First-principles data

Q: What does r2SCAN+rVV10 give for the band of the bend of OH bonded to Si (mixed with the Si-O stretch of OH bonded to Si; 2 modes per cell) at the reacting site before the step O-HfBr3* + NH3 → O-HfBr2(NH2)* + HBr (earlier: HfBr4 binds at O-H and loses Br as HBr) on hydroxylated α-cristobalite SiO2(101) (single silanols, 4.9 OH/nm²) (supercell cross-section 1.6 nm²) (remark: not checked against measurements)?
A: The absolute IR intensity A per cell (E-field perpendicular to the surface) is 140 km/mol.

Task: estimate the HSE06 result for a Si dangling bond (backed by three Si, a centre of the Pb family) with N in place of the Si near the interface of Si2N2O on (001) silicon (located in Si, interface 1 at a distance of 0.9 Å) (remark: one site in one model; one charge is only metastable; this method missed its lab check).
Answer: thermodynamic transition level ε(-1/-2) relative to the Si valence band maximum 1.17 eV